Simulation summary

NiSe2 (space group Pa-3) by PET-OMAD-S (machine-learned potential) => compression modulus 104 GPa
trigonal AlBPSb (space group P3m1) by PBEsol => compression modulus 91 GPa
L12 Ag3In by WC => compression modulus 99 GPa
fluorite-type PtSn2 (space group Fm-3m) by PBEsol => compression modulus 106 GPa